Calculated properties

* ferroelectric orthorhombic HfO₂, Zr_Hf-Ti_Hf complex, charge -1, spin 1/2, about C1 symmetry, nucleus: O with 2 Hf at 2.01 to 2.10 Å and 1 Ti at 2.11 Å, 2.11 Å from the atom with the most spin: r²SCAN on HSE06 geometries (remark: the electron may be partly the host's own; in a test radical the isotropic part was over 25% off the all-electron value) ¹⁷O A_iso 1.14 MHz, A_dip(¹⁷O) (A∥ = A_iso + 2A_dip) -1.24 MHz
* PdSi (No. 62), structure type MnP, lattice parameters b < a < c, [010] tensile test under uniaxial stress conditions: r2SCAN meta-GGA transverse strain ε⊥ orthogonal to [100] and the load under an applied tensile strain of 1% -0.5 %, transverse strain ε⊥ orthogonal to [100] and the load under an applied tensile strain of 2.5% -1.1 %, transverse strain ε⊥ orthogonal to [100] and the load under an applied tensile strain of 5% -2.2 %, transverse strain ε⊥ orthogonal to [100] and the load under an applied tensile strain of 7.5% -3.4 %, transverse strain ε⊥ orthogonal to [100] and the load under an applied tensile strain of 10% -4.6 %, transverse strain ε⊥ orthogonal to [100] and the load under an applied tensile strain of 12.5% -5.7 %
* Ge–Ge bond scission in Ge(OH)₃-GeH₃ (Ge cluster model) by aqueous OH⁻ in the presence of N(CH₃)₄⁺, reactants plus 3 explicit H2O, preformed etchant complex conc. 1 M, associative mechanism: PBE0-D3(BJ)/SMD//B3LYP-D4 (remark: this method missed its lab check; the change with temperature is unreliable; ωB97M-V's barriers for Ge and SiGe are far above those from measured etch rates) base-10 logarithm of the per-bond Eyring rate in s⁻¹ at 80 °C and a pre-associated etchant concentration of 1 mol L⁻¹ 1.4
* neutral hydrolysis of the Zr–N bond of ZrF₃-NHZr(OH)₃ (a model cluster for the oxidized zirconium nitride surface) in water, neat H₂O, hydrolytic route, 3 added explicit H₂O: ωB97M-V/C-PCM//B3LYP-D4 (remark: this method missed its lab check; includes the metal's uptake of water; the metal may hold too few waters; forms with a further bridge, which can be much lower, were left out) relative Gibbs free energy of the Zr–N cleavage TS at 25 °C (separated reactants = 0) -156.3 kJ mol⁻¹
* adsorbate-free Ta(110) surface, ordered monolayer of the alcohol C18H38O (R-OH → RO* + ½ H2, R = octadecyl), 5.21 molecules/nm², 2 per cell: optB88-vdW on rev-vdW-DF2 geometries (remark: not checked against measurements; noisy by about 0.05 eV) φ (uncoated substrate) 4.99 eV
* MoP (No. 187), free-standing (0001) nanofilm (thickness 1.11 nm), 7 atomic planes, Mo termination on each side, ordered Cl adsorption on the top surface at 5.5 atoms nm⁻², [11̄00] transport at 300 K: PBEsol + non-self-consistent spin-orbit coupling on rescaled r²SCAN geometries (remark: not checked against measurements; the adsorbed atoms are so close that they probably repel and overlap) ballistic-limit G/W (chemical potential shift Δμ = -0.2 eV) 10.2 G₀/nm, ballistic-limit G/W (chemical potential shift Δμ = -0.1 eV) 10.5 G₀/nm, ballistic-limit G/W (chemical potential shift Δμ = +0.1 eV) 8.61 G₀/nm, ballistic-limit G/W (chemical potential shift Δμ = +0.2 eV) 8.48 G₀/nm
* amorphous Si₃N₄ with F and NH surface densities of 4.3 and 4.3 nm⁻², respectively, etch step (*N)2SiF2 + F2(g) → (*N)SiF3 + *NF (F2 breaking the Si-N back bond; once the site has reacted with 1 HF), fourfold-coordinated Si, initially 1.58/1.58 Å from its F neighbors and 1.72/1.74 Å from its N neighbors, 1.74 Å bond dissociates, 1.16 nm² simulation cell: RPBE//r²SCAN+rVV10 (remark: not checked against measurements; its edge-sharing tetrahedra may be unusually reactive; one patch of a glass that a learned potential made; one site of one small amorphous model; the surface is metastable, as it has a lower form) energy of the product state with respect to the non-interacting reactants -3.24 eV
* a single Co adatom on two layers of pseudomorphic Ag on Ru(0001): RPBE (remark: not checked against measurements; a lower site was missed; the search for paths was incomplete; a lower site may have been missed; the adatom is metastable, as it's lower once it enters or rearranges the surface; it may sink or react before it hops; the adatom is partly embedded, or the surface buckles under it; the added element's arrangement is assumed) lowest hopping diffusion barrier 0.165 eV
* the gas-phase dissociative ionization e⁻ + Ge(OH)(Me-amd) → Ge(Me-amd) + OH⁺ + 2 e⁻, Me-amd: N,N'-dimethylacetamidinato: CCSD(T)//ωB97X-D3(BJ) (remark: not checked against measurements) thermochemical onset at 0 K 17.10 eV
* Ir (No. 225), solute element Mo at the (111)-oriented free surface, Mo adsorbed at a terrace fcc site, one atom every 8.1 Å along the step direction, unreconstructed stepped (332) surface with 12.5 Å wide terraces separated by close-packed, {111}-microfaceted B steps: DFT (PBEsol) Mo site moment, m(Mo) 0.0 μ_B
* amorphous oxide of In and Ga in the atomic ratio 2:1, O atom (bonded to 4 In at 2.13 to 2.45 Å), pristine structure from quench run 7: HSE06 on r²SCAN geometries (remark: such values missed their lab check; a learned potential made the glass) ¹⁷O NMR quadrupolar coupling parameter C_Q 1.62 MHz
* cluster of 2 Re atoms on pristine, unpassivated wurtzite ZnO(101̄0), lowest-energy flat-lying configuration: r²SCAN+rVV10 minimum Re-Re interatomic distance in the cluster 2.16 angstrom, minimum distance to surface O atoms 2.05 angstrom, net atomic charge summed over the cluster, Bader method 0.56 e, ms of the cluster (Hirshfeld, net) 0.0 μ_B, adhesion energy relative to the free cluster frozen in its supported geometry (positive = bound) 4.83 eV
* MIM structure with a monoclinic ZrO₂(010) dielectric, TiN(001) electrodes and 5.5 × 10¹⁴ cm⁻² of excess O, Ti atom (bonded to 5 N at 1.96 to 2.16 Å and 1 O at 2.16 Å; bonded to the added O; 2.2 Å into the electrode from the electrode's other outer plane) at O on N's site (4.3 Å into the electrode from the electrode's outer plane) in a stack: LAK ΔSCF on r²SCAN geometries (remark: atoms' shifts narrowly missed their lab check; one small model of the interface) Ti 2p3/2 CEBE (zero at EF, scale calibrated to one measured line) 455.23 eV, Ti 2p core-level shift (CLS) referenced to the mean binding energy within the electrode in the absence of the defect 0.32 eV
* Si vacancy on the Si termination of C11b-phase MoSi₂(101), unreconstructed surface, lowest-energy termination: RPBE + transition-state theory with r²SCAN vibrations (remark: the same calculation in r2SCAN missed its lab check on pure metals' adatoms; this ideal face wouldn't be stable in equilibrium) log10 D_defect (cm²/s) at 300 °C, ∥ [010] -10.2
* MoH2Cp2 adsorbed on Mo(110) precovered with 4.6 H per nm², cell cross-section 1.75 nm^2: RPBE//rev-vdW-DF2 (remark: the same calculation in rev-vdW-DF2 missed its lab check on clean surfaces; an adsorbate's ring lies on the surface, and has nearly left its metal; an adsorbed state may be short-lived; it may split as it lands) ΔE_ads relative to the clean surface (positive = weaker adsorption) 0.16 eV
* amorphous In-Ga-Zn oxide (In:Ga:Zn = 2:3:1), In atom (bonded to 4 O; to 5 O without the defect; 2.72 Å from the defect) at an O vacancy (charge 0; the missing O was bonded to 2 In and 2 Ga; nearest metals Ga at 1.7 Å, In at 1.9 Å, Ga at 2.6 Å, In at 2.7 Å and Ga at 3.6 Å): HSE06 on r²SCAN geometries (remark: such values missed their lab check, which had only other elements; a learned potential made the glass) ¹¹⁵In quadrupolar coupling constant C_Q 292 MHz
* rutile GeO2 (P42/mnm), Al on Ge's site next to Al on Ge's site, in its lowest form at each charge: HSE06 hybrid DFT (remark: the pair may not be bound; not checked against measurements) ΔE^f (q = -2, EF = Ev, hydrostatic, ΔV/V0 = -1.5%) 16 meV, ΔE^f (q = -2, EF = Ev, hydrostatic, ΔV/V0 = +1.5%) -20 meV, change in defect formation energy at -2% biaxial strain in the (001) plane for charge state -2, with the Fermi level at the VBM 73 meV, change in defect formation energy at +2% biaxial strain in the (001) plane for charge state -2, with the Fermi level at the VBM -53 meV, formation energy relative to the unstrained crystal at -1% strain under [100] uniaxial stress, charge -2, Fermi energy at the valence band edge 22 meV, formation energy relative to the unstrained crystal at +1% strain under [100] uniaxial stress, charge -2, Fermi energy at the valence band edge 4 meV
* amorphous SiO₂ film surface carrying 4.1 fluorine atoms per nm², etch step (*O)SiF3 + Cl2(g) → *OCl + SiClF3(g) (Cl2 breaking the last Si-O back bond; once the site has reacted with 2 HF), Si site, starting bonds (Å): F 1.56, F 1.57, F 1.57, O 1.60, cell 1.45 nm²: r²SCAN+rVV10 (remark: one patch of a glass that a learned potential made; one site of one small amorphous model; the surface is metastable, as it has a lower form) zero-point correction to the activation barrier from the adsorbed state -0.01 eV, ZPE correction to ETS (referenced to separated reactants) 0.01 eV, ΔZPE_ads (before reaction) 0.02 eV, zero-point correction to ΔEr, non-interacting reactants to non-interacting products -0.02 eV
* wurtzite BeO (No. 186), migration of the N_O–Va_O pair, path: the lowest for long-range travel within one plane, charge -1: HSE06 hybrid DFT (remark: a rival form or path lies close; not checked against measurements) lowest principal value of the elastic dipole difference, saddle point minus orientation-averaged ground state (positive = expansive) 2.7 eV, ΔP2 (ΔP1 ≤ ΔP2 ≤ ΔP3), principal values of the saddle-point elastic dipole minus the orientation-averaged ground-state dipole, positive = expansive 3.8 eV, largest eigenvalue of ΔPij = Pij(saddle) − ⟨Pij(ground state)⟩ averaged over orientations (positive for lattice expansion) 13.0 eV
* GaS/GaS bilayer at 0° twist with its top layer translated halfway from AbbA BccB to AbbA CaaC registry, 1 GPa pressure applied perpendicular to the layers, first letter is the lowest site, anion sites in capitals: DFT-LDA (remark: not checked against measurements) enthalpy (energy) relative to the AbbA BccB stacking 21.92 meV per unit cell, vertical distance between the nearest atomic planes of adjacent layers 2.982 angstrom
* a-In–Ga–Zn–O with cation ratio In:Ga:Zn = 1:4:1, O atom (bonded to 2 In, 1 Ga and 1 Zn; 3.45 Å from the defect) at an O vacancy (charge 0; the missing O was bonded to 2 Ga and 1 Zn; nearest metals Ga at 1.5 Å, Ga at 1.6 Å, Zn at 2.2 Å, Zn at 3.6 Å and Zn at 3.6 Å): r2SCAN meta-GGA (remark: such values missed their lab check; a learned potential made the glass) ¹⁷O NMR quadrupolar coupling parameter C_Q 3.16 MHz, ηQ 0.79
* SiBr2 adsorbed on Si-terminated NbSi2(10-12) precovered with 15.6 Si per nm², 1.53 nm² cell: optB88-vdW//rev-vdW-DF2 (remark: the same calculation in rev-vdW-DF2 missed its lab check on clean surfaces; the surface itself rearranges; an adsorbed state may be short-lived; the layer has a lower arrangement that the search missed; the layer is metastable) ΔE_ads (negative for stable adsorption) -2.62 eV
* PtSSe (Se-Pt-S from the bottom) on PtSe₂ bilayer in AbC BcA stacking, stacking listed bottom to top, anions in uppercase, layers strained to a common in-plane lattice constant: HSE06 on r²SCAN+rVV10 geometries (remark: not checked against measurements) calculated bandgap 1.6 eV
* gas-phase dissociative ionization e⁻ + Pt(CO)2(NMe3) → Pt(CO)2⁺ + NMe3 + 2 e⁻: B2GP-PLYP-D3(BJ)//ωB97X-D3(BJ) (remark: not checked against measurements) thermochemical onset at 0 K 9.94 eV
* process HF + Al(NH₂)₂(NH₃)(NHAl(NH₂)₂(NH₃)) → AlF(NH₂)₂(NH₃) + Al(NH₂)₃(NH₃) in the aqueous phase, 1 M undissociated species in pure water, implicit solvent only: ωB97M-V/SMD//B3LYP-D4 (remark: checked against only a few measurements; the continuum hydrates HF too weakly) reaction free energy at 25 °C -115.7 kJ mol⁻¹, ΔE_elec of reaction -98.3 kJ mol⁻¹
* hafnon (HfSiO₄), La_Hf-La_Hf complex, charge -1, spin 1/2, about C2h symmetry, nucleus: O with 1 Si at 1.60 Å, 1 Hf at 2.09 Å and 1 La at 2.50 Å, 2.47 Å from the atom with the most spin, mean of 2 alike: r²SCAN on HSE06 geometries site spin magnetisation (Voronoi-cell integration) 0.106 electrons
* a-In–Ga–Zn–O with cation ratio In:Ga:Zn = 1:2:1, O atom (of a hydroxyl; neighbours Ga at 1.96 Å (which has 5 O), Ga at 2.22 Å (5 O), In at 2.29 Å (4 O); H at 0.972 Å; 0.97 Å from the defect) at interstitial H (charge -1; as a hydroxyl; nearest metals Ga at 2.5 Å, Ga at 2.5 Å, Ga at 2.8 Å, In at 2.8 Å and In at 3.0 Å): r2SCAN meta-GGA (remark: not checked against measurements; a learned potential made the glass; it may ionize in a larger cell; metals trap two of the electrons, and in HSE06 such forms are almost never as stable as charge +1; includes a lasting rearrangement of the glass; without the cell's charged background, about 0.2 eV higher per unit of positive charge; with the core hole its sign may differ) initial-state oxygen 1s core-electron binding energy minus its mean value in the film without defects 1.11 eV, initial-state contribution to the O 1s binding energy shift, referenced to the same atom with no defect present 1.35 eV
* InSb:S (F-43m, N_S = 9.0×10²⁰ cm⁻³, 6.25% of Sb sites), ordered neutral dopants, r2SCAN+rVV10 lattice parameters of the pristine host, spin-orbit coupling neglected: TASK on r²SCAN geometries (remark: the same calculation in HSE06 missed its lab check; the mass is rough, as the band is strongly mixed; the sampled k-points may miss some valleys) optical effective mass of the conduction electrons 0.235 mₑ, intraband plasma frequency 2.30 eV
* gaseous AlMe(OEt), name: ethoxo(methyl)aluminium: binary-encounter-Bethe (BEB) theory on Hartree-Fock orbitals with an ωB97M-V threshold (remark: this method missed its lab check) peak electron-impact total ionization cross section (TICS) 13.0 Å²
* Al₂O₃ (amorphous, 7.2 surface F per nm²), surface Al atom (bonded to 4 O and F, and to F of the adsorbate; 3.2 Å below the adsorbate-free surface's top heavy atom) beside reacted F2 (split into 2 × F (on Al)), θ = 0.90 nm⁻²: r²SCAN+rVV10 (remark: one small patch, and a learned potential made the glass; the surface is metastable, as it has a lower form; other products may be lower) shortest Al-O bond distance 1.83 angstrom, max. Al-O bond distance 1.93 angstrom, d(Al–F) 1.87 angstrom, substrate–adsorbate bond distance d(Al–F) 1.91 angstrom
* gaseous Hf(OMe)4(NHMe2), name: (dimethylamine)tetramethoxohafnium: G0W0@ωB97X-D3(BJ)//ωB97X-D3(BJ) (remark: not checked against measurements) binding energy of occupied level 19, counted from the highest, with levels of like energy grouped 28.9 eV, binding energy of occupied level 20, counted from the highest, with levels of like energy grouped 29.4 eV
* the aqueous cleavage of the Cd-Te bond of Cd(OH)(H2O)2-TeH (a cluster model of CdTe) by water, 3 further explicit waters, in pure water, hydrolysis: LC-ωPBE-D3(BJ)/SMD//B3LYP-D4 (remark: this method missed its lab check; the metal has fewer neighbors than in many solids, so may react far more easily than its film; the metal may hold too few waters; ωB97M-V's barriers on metals are below measured ones) largest free energy barrier at 25 °C measured from the reactants or any preceding minimum 56.7 kJ mol⁻¹, log₁₀(k_TST/s⁻¹) per bond (pure H₂O, 25 °C) 2.9